At the PBEsol level, Nb$_\text{V}$ in VAg$_2$AsO$_6$ (space group No. 2) (1 in 4) shows a computed width of the largest electronic gap close to E$_F$ of 1.270 eV and a computed gap between the highest occupied and lowest unoccupied levels of 1.270 eV.

According to r²SCAN, the (11$\bar{2}$0) NiRu$_3$Mo$_2$ surface (space group No. 187) (6.8 Å film) (remark: doubtful) has an electron work function of 4.15 eV.